Calculated properties

Crystal; Case; Method; Remark; Result
reaction in which H2SO5 in water oxidizes the silicon–germanium bond of the SiGe model cluster SiH(OH)2-GeH3; 3 further explicit waters, etchant at 1 mol/L, its parts already together, multistep oxidation; r2SCAN-D4/SMD//B3LYP-D4; "this method missed its lab check; in ωB97M-V/SMD it lies below a neighboring minimum, so is no barrier from that side"; relative Gibbs energy of TS2 (hydrogen transfer, 25 °C, separated reactants as zero) 32.5 kJ/mol
the aqueous cleavage of the Ge-O bond of Ge(OH)3-OGe(OH)3 (a cluster model of GeO2) by H3PO4; 6 further explicit waters, etchant at 1 mol/L, associative path; LC-ωPBE-D3(BJ)/SMD//B3LYP-D4; "this method missed its lab check; in ωB97M-V/SMD it lies below a neighboring minimum, so is no barrier from that side"; relative Gibbs energy of TS2 (hydrogen transfer, 25 °C, separated reactants as zero) 30.9 kJ/mol
silicon nitride wet-etch step in which aqueous H3O⁺ breaks the Si-N bond of the model cluster Si(OH)3-NHSiH3 by acid hydrolysis; 4 further explicit waters, etchant at 1 mol/L, associative path; ωB97M-V/C-PCM//B3LYP-D4; "this method missed its lab check; in ωB97M-V/SMD it lies below a neighboring minimum, so is no barrier from that side"; relative Gibbs energy of TS2 (hydrogen transfer, 25 °C, separated reactants as zero) 20.0 kJ/mol
Si–N bond cleavage by F⁻ in the silicon nitride cluster model SiF3-N(SiH3)2 in aqueous solution; no further explicit waters, etchant at 1 mol/L, associative path; DLPNO-CCSD(T)/CBS//B3LYP-D4 plus ωB97M-V/SMD solvation; "this method missed its lab check; no saddle was found, so a constrained structure stands in for it; in ωB97M-V/SMD it lies below a neighboring minimum, so is no barrier from that side; with so few waters the separated reactants lie too high, so the etchant seems too reactive"; free energy of the second transition state (Si–N bond breaking) relative to the isolated reactants at 25 °C 38.5 kJ/mol
HF/HCl cleavage of the Si-O bond in Si(OH)2F-OH in water; 3 further explicit waters, etchant at 1 mol/L, its parts already together, associative path; r2SCAN-D4/SMD//B3LYP-D4; "this method missed its lab check; in ωB97M-V/SMD it lies below a neighboring minimum, so is no barrier from that side"; relative Gibbs energy of TS2 (hydrogen transfer, 25 °C, separated reactants as zero) 16.8 kJ/mol
splitting of Si(GeH3)3-GeH3 (model cluster for SiGe) at its Si–Ge bond by the OH⁻ anion together with the N(CH3)4⁺ cation in aqueous medium; 3 further explicit waters, etchant at 1 mol/L, its parts already together, associative path; r2SCAN-D4/SMD//B3LYP-D4; "this method missed its lab check; no saddle was found, so a constrained structure stands in for it"; free energy of the second transition state (Si–Ge bond breaking) relative to the isolated reactants at 25 °C 59.9 kJ/mol
Si-H cleavage, SiH2(CH3)-H cluster for H-rich SiC or SiCO, HF2⁻, aqueous; 3 further explicit waters, etchant at 1 mol/L, associative path; r2SCAN-D4/SMD//B3LYP-D4; "this method missed its lab check; in ωB97M-V/SMD it lies below a neighboring minimum, so is no barrier from that side"; ΔG(TS2, Si–H cleavage + H transfer) vs. separated reactants at 25 °C 62.8 kJ/mol
wet-etch acid hydrolysis of the Si-C bond of Si(OH)3-C2H5 by H3O⁺ in water (cluster model of a low-κ film as made or after plasma); 3 further explicit waters, etchant at 1 mol/L, dissociative path; r2SCAN-D4/SMD//B3LYP-D4; "this method missed its lab check; no saddle was found, so a constrained structure stands in for it; probably too high, as the hydronium must stay beside the bond"; ΔG_TS2 relative to the free reactants (Si-O bond forming, T = 25 °C) 132.6 kJ/mol
cleavage of the Si–Cl bond in Si(SiH3)3–Cl (a cluster model of halogen-etched silicon) by HF in aqueous solution; 1 further explicit water, etchant at 1 mol/L, associative path; ωB97M-V/SMD//B3LYP-D4; "this method missed its lab check; no saddle was found, so a constrained structure stands in for it; in ωB97M-V/SMD it lies below a neighboring minimum, so is no barrier from that side"; free energy of the second transition state (Si–Cl bond breaking) relative to the isolated reactants at 25 °C 41.8 kJ/mol
the aqueous cleavage of the B-O bond of B(OH)F-OSi(OH)3 (a cluster model of borosilicate glass) by two HF; 3 further explicit waters, etchant at 1 mol/L, its parts already together, associative path; ωB97M-V/SMD//B3LYP-D4; "this method missed its lab check; no saddle was found, so a constrained structure stands in for it"; ΔG_TS2 (B-O breaking + 3 H transfers, T = 25 °C, relative to the free reactants) 31.3 kJ/mol
silicon nitride wet-etch step in which aqueous HF with H3PO4 breaks the Si-N bond of the model cluster SiH(OH)2-NHSiH3; 3 further explicit waters, etchant at 1 mol/L, its parts already together, associative path; ωB97M-V/SMD//B3LYP-D4; "this method missed its lab check; no saddle was found, so a constrained structure stands in for it"; free energy of the second transition state (Si–N bond breaking) relative to the isolated reactants at 25 °C -12.6 kJ/mol
Si-Ge bond breaking by H2O in the water-solvated SiH2(GeH3)-GeH3 cluster model of SiGe; 2 further explicit waters, in pure water, direct path with no adduct; ωB97M-V/SMD//B3LYP-D4; "this method missed its lab check; in ωB97M-V/SMD it lies below a neighboring minimum, so is no barrier from that side"; free energy at 25 °C of the second activated complex (2 hydrogen transfers) relative to the sum of the individual reactant free energies 104.0 kJ/mol
Hf–O bond cleavage in Hf(OH)3-OHf(OH)3 (a cluster model of HfO2) by H3PO4 in aqueous solution; 2 further explicit waters, etchant at 1 mol/L, a path on which the metal first binds the new group; ωB97M-V/C-PCM//B3LYP-D4; "this method missed its lab check; in ωB97M-V/SMD it lies below a neighboring minimum, so is no barrier from that side; includes the metal's uptake of water; the metal may hold too few waters; forms with a further bridge, which can be much lower, were left out"; "relative Gibbs energy of TS2 (hydrogen transfer, 25 °C, separated reactants as zero) -89.3 kJ/mol; free energy of the fourth transition state (forming the Hf–O bond) with respect to the isolated reactants at 25 °C -164.5 kJ/mol"
silicon nitride wet-etch step in which aqueous HF with HCl breaks the Si-N bond of the model cluster Si(NH2)2(OH)-N(SiH3)2; 3 further explicit waters, etchant at 1 mol/L, its parts already together, associative path; r2SCAN-D4/SMD//B3LYP-D4; "this method missed its lab check; in ωB97M-V/SMD it lies below a neighboring minimum, so is no barrier from that side"; "relative Gibbs energy of TS2 (hydrogen transfer, 25 °C, separated reactants as zero) -50.6 kJ/mol; ΔG(TS4) vs. separated reactants (H transfer, 25 °C) -79.7 kJ/mol"
anionic HF2⁻ cleavage of the Sn-O bond of the Sn(CH3)2(OH)-OSn(OH)2CH3 cluster (tin-oxo resist model) in water; 3 further explicit waters, etchant at 1 mol/L, a path on which the metal first binds the new group; ωB97M-V/SMD//B3LYP-D4; "this method missed its lab check; no saddle was found, so a constrained structure stands in for it; includes the metal's uptake of water; the metal may hold too few waters; forms with a further bridge, which can be much lower, were left out"; "ΔG_TS2 relative to the free reactants (Sn-F bond forming, T = 25 °C) -5.6 kJ/mol; ΔG‡ of TS4 (Sn–O bond scission) measured from the separated reactants at 25 °C -8.3 kJ/mol"
acid hydrolysis of the Ge–O bond in Ge(OH)3-OSiH3 (a cluster model of SiGe oxide) with aqueous H3O⁺; 6 further explicit waters, etchant at 1 mol/L, associative path; LC-ωPBE-D3(BJ)/SMD//B3LYP-D4; "this method missed its lab check; in ωB97M-V/SMD it lies below a neighboring minimum, so is no barrier from that side; probably too high, as the hydronium must stay beside the bond"; free energy at 25 °C of the second activated complex (2 hydrogen transfers) relative to the sum of the individual reactant free energies 41.4 kJ/mol